LiV<sub>2</sub>O<sub>5</sub> (space group #62), W-on-vanadium substitution (8-fold site), 1 in 8 by r2SCAN -> total spin moment m<sub>s</sub> of the cell 4.999 Bohr magnetons, maximum site-projected spin moment 1.639 Bohr magnetons
AlN (aluminum nitride), C-on-N substitution, 5.56% C by PBEsol -> total spin moment m<sub>s</sub> of the cell 0.998 Bohr magnetons, maximum site-projected spin moment 0.276 Bohr magnetons